First-principles data

Compound; Space group; System; Theory; Remark; Result; experiment
Ti5TaAl2C4; P3m1; +2.4% biaxial strain parallel to (0001); PBE; -; density of states within about 0.4 eV of the Fermi level 0.322 states/eV per atom; -
VTaGe4; Pmc21; +2% uniaxial deformation along [001]; PBE; -; density of states within about 0.4 eV of the Fermi level 0.570 states/eV per atom; -
Nb4S3Se4Te; P3m1; on the lattice of Mo4S3Se4Te; LDA; doubtful; density of states within about 0.4 eV of the Fermi level 0.792 states/eV per atom; -
MoReSn2S8; Pmm2; +1% uniaxial strain along [001], other dimensions held; rev-vdW-DF2; -; "density of states within about 0.4 eV of the Fermi level 0.349 states/eV per atom; energy relative to the unstrained cell 0.731 meV/atom; uniaxial stress, positive in tension 1.209 GPa"; -
TaCr5N6; P-6m2; +1.5% biaxial strain parallel to (0001); r²SCAN; -; density of states within about 0.4 eV of the Fermi level 0.718 states/eV per atom; -
NiCu9Al2; P-3m1; under an applied pressure of 2.5 GPa; r²SCAN; -; density of states within about 0.4 eV of the Fermi level 0.349 states/eV per atom; -
WMo6C7; P-6m2; +0.8% biaxial strain in the (11-20) plane; PBEsol; -; "density of states within about 0.4 eV of the Fermi level 0.215 states/eV per atom; energy relative to the unstrained cell 3.172 meV/atom; mean in-plane stress, positive in tension 6.461 GPa"; -
CrTiCN; Cm; +2.4% uniaxial deformation along [010]; revPBE; -; "density of states within about 0.4 eV of the Fermi level 0.260 states/eV per atom; largest spin moment on one atom 1.931 μB"; -
InGaNAs; Pm; -0.5% biaxial strain in the (001) plane; PBE; -; "density of states within about 0.4 eV of the Fermi level 0.117 states/eV per atom; energy relative to the unstrained cell 0.508 meV/atom; mean in-plane stress, positive in tension -0.767 GPa"; -
TaNb3Se8; P2/m; -1.5% uniaxial deformation along [100]; LDA; -; density of states within about 0.4 eV of the Fermi level 0.641 states/eV per atom; -
Mo2RuIrO8; Cmmm; -; LAK; -; density of states within about 0.4 eV of the Fermi level 0.382 states/eV per atom; -
TiMo5N6; C2/m; -; PBEsol+SOC; -; density of states within about 0.4 eV of the Fermi level 0.400 states/eV per atom; -
Ti4V3N7; C2/m; [100] axis strained by +2%, remaining dimensions unchanged; PBEsol; -; "density of states within about 0.4 eV of the Fermi level 0.505 states/eV per atom; energy relative to the unstrained cell 5.661 meV/atom; uniaxial stress, positive in tension 10.00 GPa"; -
Si7C4Ge3; R3m; -2.25% biaxial strain in the (0001) plane; PBEsol; -; density of states within about 0.4 eV of the Fermi level 0.250 states/eV per atom; -
Mo4FeS8; F-43m; -; WC; -; "density of states within about 0.4 eV of the Fermi level 0.631 states/eV per atom; spin polarisation near the Fermi level -13.23 %; largest spin moment on one atom 3.316 μB"; -
InAg3O2; Pmma; -; PBE; doubtful: the average over energy may be far from the value at the Fermi level itself, and can even change the other way; density of states within about 0.4 eV of the Fermi level 0.169 states/eV per atom; -
RuCo2PtSi8; Pmmm; under an applied pressure of 12 GPa; PBEsol; -; density of states within about 0.4 eV of the Fermi level 0.293 states/eV per atom; -
NbW2MoS8; P-6m2; -; LDA; doubtful; density of states within about 0.4 eV of the Fermi level 0.183 states/eV per atom; -
Ge3Si5C4; Pm; under an applied pressure of 10 GPa; LDA; -; density of states within about 0.4 eV of the Fermi level 0.168 states/eV per atom; -
Mg14AlSb; P-6m2; -2.4% biaxial strain in the (10-10) plane; r²SCAN; doubtful; density of states within about 0.4 eV of the Fermi level 0.350 states/eV per atom; -
ThMn12-type Be12Ti; -; -; LAK; -; density of states within about 0.4 eV of the Fermi level 0.200 states/eV per atom; -
VNbS4; Pmma; -; BLYP; -; density of states within about 0.4 eV of the Fermi level 0.584 states/eV per atom; -
Ti3VO8; P-4m2; +1.6% uniaxial deformation along [001]; LDA+U; doubtful; "density of states within about 0.4 eV of the Fermi level 0.218 states/eV per atom; spin polarisation near the Fermi level 99.91 %"; -
Co3NiSi8; Pmmm; [100] axis strained by +4.5%, remaining dimensions unchanged; PBEsol; -; density of states within about 0.4 eV of the Fermi level 0.306 states/eV per atom; -
VW7N8; P3m1; -; AM05; -; density of states within about 0.4 eV of the Fermi level 0.421 states/eV per atom; -
Ag11CuSn4; Fmm2; -; r²SCAN; -; density of states within about 0.4 eV of the Fermi level 0.243 states/eV per atom; -
Hf3Zr3SiC2N3; Cm; +0.8% biaxial strain parallel to (001); MS2; -; density of states within about 0.4 eV of the Fermi level 0.268 states/eV per atom; -
TaW3S8; P-6m2; -; GFN1-xTB (tight binding); -; density of states within about 0.4 eV of the Fermi level 0.249 states/eV per atom; -
TiPO4; Cmcm; -; r²SCAN; doubtful; density of states within about 0.4 eV of the Fermi level 0.214 states/eV per atom; -
VSn3S8; P2/m; -1.6% uniaxial deformation along [010]; r²SCAN; -; "density of states within about 0.4 eV of the Fermi level 0.257 states/eV per atom; spin polarisation near the Fermi level 65.64 %; largest spin moment on one atom 1.129 μB"; -
AsAl3B2N6; P3m1; at 3 GPa; rev-vdW-DF2; doubtful; density of states within about 0.4 eV of the Fermi level 0.222 states/eV per atom; -
IrFe2Pt; P4/mmm; -; PBEsol; -; "density of states within about 0.4 eV of the Fermi level 0.870 states/eV per atom; largest spin moment on one atom 2.697 μB"; FePt0.5Ir0.5 (alloy): ordered moment 3 μB (powder, for Fe, neutron diffraction)